Computed values

one strontium adatom on free-standing graphene bearing a Stone-Wales defect, adatom at its adsorption site, supercell with 72 sheet atoms; r2SCAN+rVV10; work function on the side with the atom: 3.02 eV
surface-bound SiH on the (111) facet of nickel, periodic surface cell of 0.85 square nanometres; rev-vdW-DF2 (remark: the surface itself rearranges); WF at 14.2 per nm²: 4.48 eV; mean atoms-in-molecules (Bader) net charge per adsorbate at 14.2 per square nanometre: 0.30 e
O-precovered Ru(0001) (θ_O = 0.25 ML, hcp hollows, 2×2) with Cl adsorbed at 11.9 atoms/nm², in-plane supercell area: 1.01 nm2; r2SCAN+rVV10 (remark: a rebuilt layer, which a real surface needn't reach; this method missed its lab check on level shifts); electron work function: 6.61 eV; modification-induced work function change, ΔΦ: 1.32 eV
NiSi (space group Pnma), free-standing 3 nm thick (010) film, 18 atomic layers; PBEsol on rescaled r2SCAN geometries (remark: this method missed its lab check on elements' work functions); Φ: 4.85 eV
pseudomorphic V on Pd(110), 3 monolayers; r2SCAN+rVV10 (remark: the slab's magnetism may be an artefact); surface work function: 4.05 eV; shortest bond from the contact layer to a substrate Pd atom: 2.57 Å; Bader atomic charge averaged over the first layer: 0.65 e; layer-resolved Hirshfeld spin moment per atom of the top layer, absolute value: 2.03 μB; d-band center (ε<sub>d</sub>) of the topmost layer relative to E<sub>F</sub>: 0.78 eV
F-adsorbed Cu(111) (θ = 27.3 F/nm², initially adsorbate-free surface), in-plane supercell area: 0.66 nm2; RPBE//r2SCAN+rVV10 (remark: a rebuilt layer, which a real surface needn't reach; r2SCAN+rVV10 missed its lab check on level shifts); electron work function: 5.69 eV; modification-induced work function change, ΔΦ: 1.03 eV
clean Mo(110) surface, in-plane supercell area: 0.84 nm2; r2SCAN+rVV10; electron work function: 4.66 eV
coherent epitaxial Cu film on W(100), 3 ML coverage; r2SCAN+rVV10 (remark: the slab's magnetism may be an artefact); surface work function: 4.71 eV; shortest bond from the contact layer to a substrate W atom: 2.64 Å; Bader atomic charge averaged over the first layer: -0.22 e; layer-resolved Hirshfeld spin moment per atom of the top layer, absolute value: 0.00 μB; d-band center (ε<sub>d</sub>) of the topmost layer relative to E<sub>F</sub>: -1.96 eV
NiAl (space group Pm-3m), free-standing 0.41 nm thick (111) film, 5 atomic layers, both faces Al-terminated; RPBE on rescaled r2SCAN geometries (remark: this method missed its lab check on elements' work functions); Φ: 4.35 eV
Ag adatom on free-standing bicrystalline graphene with a pentagon-heptagon tilt boundary, θ = 21.8°, adatom at its adsorption site, supercell with 96 sheet atoms; r2SCAN+rVV10; work function on the side with the atom: 4.26 eV
surface-bound AlCl on the (111) facet of platinum, periodic surface cell of 1.29 square nanometres; rev-vdW-DF2 (remark: may be far too high, as forms that rebuild the surface were set aside); WF at 9.3 per nm²: 4.76 eV; mean atoms-in-molecules (Bader) net charge per adsorbate at 9.3 per square nanometre: 1.30 e
an adlayer of atomic Br on Hf/N-terminated HfN(100), 1.03 nm² cell; rev-vdW-DF2 (remark: the program warned about an electronic state); WF at 4.9 per nm²: 5.43 eV; mean atoms-in-molecules (Bader) net charge per adsorbate at 4.9 per square nanometre: -0.58 e; WF at 5.8 per nm²: 5.39 eV; mean atoms-in-molecules (Bader) net charge per adsorbate at 5.8 per square nanometre: -0.57 e; WF at 7.8 per nm²: 5.41 eV; mean atoms-in-molecules (Bader) net charge per adsorbate at 7.8 per square nanometre: -0.55 e
pristine TiN(100), inhibitor layer of hexamethyldisilazane (bound by SiMe3(NHSiMe3) → Si2C6H18N* + ½ H2), surface cell area 1.78 nm², 0.6 molecules nm⁻²; r2SCAN+rVV10 (remark: its electronic state is in doubt); workfunction: 2.94 eV
coherent epitaxial Au film on Ta(100), film thickness 1 ML; r2SCAN+rVV10; surface work function: 4.98 eV; shortest bond from the contact layer to a substrate Ta atom: 2.81 Å; Bader atomic charge averaged over the first layer: -0.76 e; layer-resolved Hirshfeld spin moment per atom of the top layer, absolute value: 0.00 μB; d-band center (ε<sub>d</sub>) of the topmost layer relative to E<sub>F</sub>: -4.44 eV
tetragonal TiAl (space group P4/mmm), free-standing 1.83 nm thick (001) film, slab of 9 atomic layers with two Al-terminated surfaces, Miller indices based on the 4-atom cell; r2SCAN meta-GGA (remark: this method missed its lab check on elements' work functions); Φ: 4.05 eV
cubic RuAl (space group Pm-3m), free-standing 0.63 nm thick (110) film, slab of 3 atomic layers, ordered O adlayer (7.9 atoms/nm²) on the top surface; PBEsol on rescaled r2SCAN geometries (remark: this method missed its lab check on elements' work functions); average work function of the top and bottom surfaces: 5.35 eV